Task: estimate the r²SCAN result for V substituting for Ti (site 1 of 2) in hexagonal BaTiO3 (P63/mmc) (1 in 6).
Answer: total magnetic moment per cell 1 Bohr magnetons and maximum local spin moment 0.833 Bohr magnetons

Task: estimate the r2SCAN+D4 result for neutral antisite P on the In sublattice (site 2 of 8) in rhombohedral In<sub>8</sub>P<sub>3</sub>As<sub>5</sub> (R3m) (calculated in a cell of 48 atoms) (remark: doubtful).
Answer: total magnetic moment per cell 0.222 Bohr magnetons and maximum local spin moment 0.029 Bohr magnetons

Task: estimate the r²SCAN result for the neutral F interstitial in trigonal Mg<sub>2</sub>HgZnS<sub>4</sub> (P3m1) (calculated in a cell of 32 atoms) (remark: doubtful: the moment doesn't fit the electron count, so bands are partly filled on this k-mesh).
Answer: total magnetic moment per cell 0.556 Bohr magnetons and maximum local spin moment 0.089 Bohr magnetons

Q: What does r²SCAN give for a neutral In vacancy in In2STe2 (Cm) (35-atom cell)?
A: The total magnetic moment per cell is 1 Bohr magnetons and the maximum local spin moment is 0.275 Bohr magnetons.

Task: estimate the TASK result for Al substituting for Ge in Zr2TiGeO8 (P2) (1 in 4).
Answer: total magnetic moment per cell 1 Bohr magnetons and maximum local spin moment 0.400 Bohr magnetons

Q: What does PBEsol give for a neutral In vacancy in Rb2LiInF6 (Fm-3m) (40-atom cell)?
A: The total magnetic moment per cell is 3 Bohr magnetons and the maximum local spin moment is 0.352 Bohr magnetons.

Task: estimate the r2SCAN+rVV10 result for the neutral Ar interstitial in rhombohedral MgNi<sub>2</sub>IrO<sub>6</sub> (R3) (calculated in a cell of 40 atoms) (remark: doubtful).
Answer: total magnetic moment per cell 6 Bohr magnetons and maximum local spin moment 1.329 Bohr magnetons

Task: estimate the r²SCAN result for a neutral Hf vacancy in cubic HfTaFe<sub>4</sub> (F-43m) (calculated in a cell of 24 atoms) (remark: doubtful).
Answer: total magnetic moment per cell 29.47 Bohr magnetons

Q: What does PBEsol+D3(BJ) give for Se substituting for Ga in zinc-blende GaP (F-43m) (1 in 16)?
A: The total magnetic moment per cell is 1 Bohr magnetons and the maximum local spin moment is 0.173 Bohr magnetons.

Q: What does LDA give for a Mn-for-Cu substitution in cubic SrCu<sub>4</sub>Sn (F-43m) (on 1 of 16 sublattice sites) (remark: doubtful: the moment doesn't fit the electron count, so bands are partly filled on this k-mesh)?
A: The total magnetic moment per cell is 4.222 Bohr magnetons and the maximum local spin moment is 3.551 Bohr magnetons.

Task: estimate the PBEsol+SOC result for a Te-for-Zn substitution (6-fold site) in tetragonal Zn<sub>2</sub>TiO<sub>4</sub> (on 1 of 8 sublattice sites) (remark: doubtful: the moment doesn't fit the electron count, so bands are partly filled on this k-mesh).
Answer: total magnetic moment per cell 1.887 Bohr magnetons, maximum local spin moment 0.647 Bohr magnetons and magnitude of the largest atomic orbital magnetic moment 0.021 Bohr magnetons

Q: What does r2SCAN+rVV10 give for a Zn-for-Co substitution in rhombohedral Mg<sub>2</sub>CrCo<sub>3</sub>S<sub>8</sub> (R-3m) (on 1 of 6 sublattice sites) (remark: not the ground state; doubtful: the moment doesn't fit the electron count, so bands are partly filled on this k-mesh)?
A: The total magnetic moment per cell is 5.222 Bohr magnetons and the maximum local spin moment is 2.774 Bohr magnetons.

Task: estimate the HSE06 result for neutral antisite In on the P sublattice (site 1 of 3) in orthorhombic In<sub>5</sub>AlP<sub>4</sub>Sb<sub>2</sub> (Pmm2) (calculated in a cell of 24 atoms) (remark: doubtful).
Answer: total magnetic moment per cell 0.000 Bohr magnetons

Q: What does r2SCAN+rVV10 give for a neutral Cl vacancy (site 3 of 3) in C3Se2Cl4 (P21/m) (36-atom cell)?
A: The total magnetic moment per cell is 1 Bohr magnetons and the maximum local spin moment is 0.374 Bohr magnetons.

Task: estimate the PBEsol result for a neutral Fe vacancy in cubic Mg<sub>2</sub>FeH<sub>6</sub> (Fm-3m) (calculated in a cell of 36 atoms) (remark: doubtful: the moment doesn't fit the electron count, so bands are partly filled on this k-mesh).
Answer: total magnetic moment per cell 0.876 Bohr magnetons and maximum local spin moment 0.078 Bohr magnetons

Task: estimate the PBEsol result for a Mo-for-Ti substitution in n = 2 Ruddlesden–Popper Sr<sub>3</sub>Ti<sub>2</sub>O<sub>7</sub> (on 1 of 4 sublattice sites) (remark: doubtful: the moment doesn't fit the electron count, so bands are partly filled on this k-mesh).
Answer: total magnetic moment per cell 1.248 Bohr magnetons and maximum local spin moment 0.688 Bohr magnetons